| compound | system | theory | remark | largest change in C-H bond length on adsorption [Å] |
|---|---|---|---|---|
| pyridine adsorbed on bare C54-TiSi2(001) | not dissociated, surface concentration 0.64E14 cm-2 | r2SCAN+rVV10 | the thin slab distorts; the surface is metastable, as it has a lower form | 0.017 |